| Crystal | System | Theory | Remark | Initial-state O 1s binding energy relative to the average for oxygen in the defect-free film [eV] | Initial-state oxygen 1s core-electron binding energy minus that of the same atom without the defect [eV] |
|---|---|---|---|---|---|
| a-InGaZnO4 cooled at a rate of 270 × 10¹² K/s | O atom (bonded to 3 In and 1 Ga; 2.83 Å from the defect) at an O vacancy (charge 0; the missing O was bonded to 2 In and 1 Ga; nearest metals Ga at 1.6 Å, In at 1.7 Å, In at 2.5 Å, In at 3.5 Å and In at 3.5 Å) | DFT-r2SCAN | not checked against measurements; a learned potential made the glass; with the core hole its sign may differ | 0.42 | 0.20 |